Al<sub>3</sub>Dy<sub>2</sub>Si<sub>2</sub> (C2/m, no. 12)
functional: r²SCAN
rigidity modulus: 72 GPa
elastic modulus: 173 GPa

Cu<sub>15</sub>YGd<sub>4</sub>Ba<sub>10</sub>O<sub>35</sub> (Pmmm, no. 47)
functional: r²SCAN
rigidity modulus: 65 GPa
elastic modulus: 166 GPa

Ru<sub>19</sub>Zr<sub>5</sub>P<sub>12</sub> (P-62m, no. 189), no spin
functional: r²SCAN
rigidity modulus: 101 GPa
elastic modulus: 268 GPa

Ti8O13 (C2/m)
functional: r²SCAN
rigidity modulus: 81 GPa
elastic modulus: 213 GPa

Fe<sub>9</sub>Mg<sub>2</sub>Y (R-3m, no. 166)
functional: r²SCAN
rigidity modulus: 63 GPa
elastic modulus: 156 GPa

hexagonal CdTe
functional: r²SCAN+rVV10
rigidity modulus: 13 GPa
elastic modulus: 36 GPa
observed: CdTe (F-43m): shear modulus = 14.2 GPa; CdTe (zincblende, F-43m): Young's modulus = 37 GPa

In<sub>3</sub>Ir<sub>2</sub>Ba (P6/mmm, no. 191)
functional: r²SCAN+rVV10
rigidity modulus: 30 GPa
elastic modulus: 81 GPa

Ga<sub>2</sub>GeTe (I-42d, no. 122)
functional: GGA-PBEsol
rigidity modulus: 30 GPa
elastic modulus: 76 GPa